Computed values

rhombohedral Nb₂CuNaO₆ (No. 146) was studied in r2SCAN, where its total magnetic moment per atom equals 0.00 μB/atom.
cubic antiperovskite BiSr₃N was studied in r2SCAN+rVV10, where its mean atomic volume equals 28.1 Å³/atom.
Within r2SCAN+U, Mn2O3 (Ibca) is found to have a total magnetic moment per atom of 1.60 μB/atom.
Within HSE06, Ra2BiI (Fd-3m) is found to have a theoretical smallest direct gap of 1.35 eV.
U4O7 (P-43m) was studied in r2SCAN, where its largest atomic magnetic moment equals 1.92 μ_B, its saturation magnetic polarisation Js equals 0.71 T, its modulus of the electron spin polarization P(EF) equals 95 % and its energy gain of the FM state over the most stable alternative spin configuration equals 42 meV per magnetic atom.
triclinic Co₄F₁₅ (No. 1) was studied in r2SCAN+U, where its mean atomic volume equals 11.6 Å³/atom.
rhombohedral Mg₂NbO₆B (No. 146) was studied in r2SCANh, where its theoretical smallest direct gap equals 5.91 eV and its density ρ equals 4.10 g/cm3.
monoclinic Cs₂Co₂O₅ (No. 14) was studied in r2SCAN+U, where its total magnetic moment per atom equals 0.00 μB/atom.
monoclinic Au₂TlRbBr₆ (No. 11) was studied in r2SCAN+rVV10, where its shear elastic modulus equals 6 GPa and its Young's modulus (Y) equals 17 GPa.
tetragonal Zr₄N₃ (No. 139) was studied in r2SCAN, where its total magnetic moment per atom equals 0.00 μB/atom.
VOBr2 (Imm2) (double counting: following, kelvin: 600) was studied in PBEsol+DMFT at 600 K with no U on the anions, where its share of the density of states projected onto magnetic ions at the poorer gap edge in dynamical mean-field theory (0 if there is no gap or a wide band sets it) equals 73 %.
orthorhombic TcMnO₄ (No. 65) was studied in r2SCAN, where its E_f equals -1.83 eV atom⁻¹.
orthorhombic ZrLaF₇ (No. 59) was studied in r2SCAN+rVV10, where its density ρ equals 4.74 g/cm3 and its cohesive energy per atom equals 6.02 eV atom⁻¹.
trigonal BaMnS₂O₈ (No. 150) was studied in r2SCAN, where its E_f equals -2.07 eV atom⁻¹.
anti-CdCl2-type Cs₂O was studied in r2SCAN, where its theoretical VBM–CBM gap equals 1.32 eV. When Cs2O (R-3m) is measured, the band gap is 2.0 eV.
Within HSE06+D3, rhombohedral N₃S₃Cl₃ (No. 160) is found to have a theoretical VBM–CBM gap of 4.25 eV.
Within r2SCAN, hexagonal Pt₃Nb₃Ti₂B (No. 193) is found to have a density ρ of 11.66 g/cm3, a formation energy with respect to competing phases of 58 meV atom⁻¹, a cohesive energy per atom of 6.52 eV atom⁻¹ and a DOS(EF) of 0.93 per eV per atom.
Within an optimally tuned hybrid (PBE-based, with a spin-orbit correction), orthorhombic LaCa₂NaS₄ (No. 65) is found to have a theoretical difference between the minimum direct gap and the fundamental gap with the optimally tuned hybrid functional of 0.06 eV.
Within HSE06, CsLi3Zn2Se4 (I-4m2) is found to have a theoretical VBM–CBM gap of 3.03 eV.
CsNbCl6 (C2/c) was studied in PBE, where its E_f equals -1.57 eV atom⁻¹.
Within r2SCAN+rVV10, orthorhombic Cr₂CsF₆ (No. 74) is found to have a density ρ of 4.13 g/cm3, a formation energy with respect to competing phases of 11 meV atom⁻¹, a cohesive energy per atom of 4.57 eV atom⁻¹ and a DOS(EF) of 0.32 per eV per atom.
beta-SO₃ was studied in r2SCAN+rVV10, where its shear elastic modulus equals 7.9 GPa and its Young's modulus (Y) equals 19.8 GPa.
Within PBE, tetragonal SnRh₂W₇ (No. 123) is found to have a density ρ of 16.35 g/cm3, a formation energy with respect to competing phases of 126 meV atom⁻¹, a cohesive energy per atom of 7.34 eV atom⁻¹ and a DOS(EF) of 0.53 per eV per atom.
triclinic Li₄Fe₅P₆O₂₄ (No. 2) (element: Li) was studied in r2SCAN+U, where its theoretical Eg of the Li-free host equals 0.33 eV.